Calculated properties

| Compound | Case | Method | Remark | Result |
|---|---|---|---|---|
| GaN(10-10) surface without adsorbates | reaction GaCH3(g) → GaCH3* (adsorption of a growth species), 1.32 nm² cell | HSE06-D3(BJ)//r2SCAN+rVV10 | not checked against measurements | adsorbate binding energy E_b (negative if bound) -2.63 eV |
| AlCl₃ adsorbed on H-terminated Si(100)-(2×1) with one H per dimer atom | coverage 0.85 per nm², intact | rev-vdW-DF2//r2SCAN+rVV10 | not checked against measurements | adsorption energy referenced to half a gas-phase Al₂Cl₆ molecule -0.06 eV |
| individual HF molecule on an unsupported graphene monolayer containing a single-ring six-vacancy cluster with 6 O_C substitutions on its rim | - | r2SCAN+rVV10 | r2SCAN+rVV10 missed its lab check on the few such cases measured | physisorption binding energy E_b (negative for a bound state) -0.296 eV; permeation barrier height E(TS) − E(physisorbed) 0.129 eV |
| AlMe2Cl adsorbed on α-cristobalite SiO2(101) with 4.9 Cl per nm² | coverage 0.61 per nm², intact | r2SCAN+rVV10 | not checked against measurements; at best metastable, as a reacted form is lower in r2SCAN+rVV10 | ΔE_ads relative to ½ [Al(CH3)2Cl]2(g) 0.23 eV |
| clean AlN(000-1)-2×2 with Al adatoms | reaction GaCl(g) → GaCl* (adsorption of a growth species), 1.00 nm² cell | RPBE//r2SCAN+rVV10 | not checked against measurements; a bond of the slab itself opens | adsorbate binding energy E_b (negative if bound) -0.68 eV |